DFT-r2SCAN predicts that Y4Se3SCl4 (Fmm2, no. 42) (remark: doubtful: it includes the strain energy of another functional's geometry) has an energy of mixing from YSCl and YSeCl in the Pmmn structure of 3.347 meV/atom.